{"compound": "interstitial H defect in the near-interface region of an amorphous Al2O3/monolayer MoS2 stack", "system": "0.4 Å into monolayer MoS2 from interface 2, bonded to 1 O in charge state +1 and to 1 Al in charge state -1", "method": "r²SCAN+rVV10", "remark": "one site in one model; a metastable level in HSE06; not converged with the cell's size; its depth differs with its charge; the same calculation in HSE06 missed its lab check", "(0/-1) charge transition level above the VBM of monolayer MoS2 [eV]": 0.07}